Calculated properties

4H-Ag [P63/mmc] by PET-OMat-S (machine-learned potential) => lowest q = 0 optical phonon frequency ν<sub>opt</sub> (minus sign if imaginary) 47.92 1/cm
trigonal ordered Na<sub>0.5</sub>Li<sub>0.5</sub>S [P3m1] by GGA-PBEsol (remark: doubtful: the differences between the cells may be largely numerical noise or rounding) => m<sub>h</sub>* (harmonic average over directions) 1.291 m0